crystal	space group	system	theory	surface energy per unit area [J/m^2]
TmCoO3	Pnma	(121) surface, no spin	r2SCAN+U	1.90
CaZn₁₁(321) surface	I4₁/amd	-	DFT (r2SCAN)	1.11
CuGaTeS(221) surface	Cc	-	r2SCAN+rVV10	0.59
Cu₃GaTe₄(110) surface	Pmn2₁	-	r2SCAN+rVV10	0.51
BaNd2NiO5	Immm	(010) surface	r2SCAN+U	0.88
Gd₆WO₁₂(213̄1) surface	R3̄	-	DFT (r2SCAN)	0.95
Sc₅S₇(101) surface	C2/m	-	DFT (r2SCAN)	0.64
Fe₅B₂(201̄) surface	C2/c	-	DFT (r2SCAN)	2.54
Ba3SrCa2W2O12	P1	(1-10) surface	r2SCAN+rVV10	1.36
InAsO₃(123̄2) surface	R3m	-	DFT (r2SCAN)	0.84
Ca5Al2Bi6	Pbam	(100) surface	DFT (r2SCAN)	0.53
Er₅Pt₂Tl₄(120) surface	Pbam	-	DFT (r2SCAN)	1.11